We ran HSE on Rh_Ti in B2 TiRu in Pm-3m, No. 221 (substituted fraction x = 1/16) and found that its substitution energy is 3.22 eV.
We ran PBEsol+DMFT on neutral Cr_i in SrCr2As2 in I4/mmm, No. 139 (25 atoms per supercell) (remark: not the ground state) and found that its largest lasting moment of a d shell in the paramagnet is 3.270 μB and its largest instantaneous moment of a d shell is 3.584 μB.
When the (110) surface of Bi3SbS6 in Cmc21 (8.5 Å film) is calculated with HSE, the calculated band gap is 2.18 eV.
When MnCo3(0001) surface in R-3m, No. 166 (15.8 Å thick layer) is calculated with HSE, the density of states within about 0.2 eV of the Fermi level is 0.219 states/eV per atom and the spin polarisation near the Fermi level is 1.57 %.